{"formula": "Be4CsAs3", "sg": "P4/mmm", "xc": "PBEsol", "remark": "without LO-TO splitting", "top zone-centre optical mode [1/cm]": 548}
{"formula": "Heusler SnCo2Mn", "case": "+1.5% biaxial strain in the (111) plane", "xc": "PBEsol", "DOS near E_F (about ±0.2 eV) [states/eV per atom]": 0.347, "average Fermi velocity [10⁵ m/s]": 5.147, "spin polarisation of the electronic states near the Fermi level [%]": 77.55, "largest local spin magnetic moment μ_spin [Bohr magnetons]": 3.167, "elastic strain energy [meV per atom]": 6.958, "average in-plane stress (tensile positive) [GPa]": 5.634, "experiment": "unstrained SnCo2Mn (L2_1, Fm-3m): ordered moment = 3.6 μB (for Mn)"}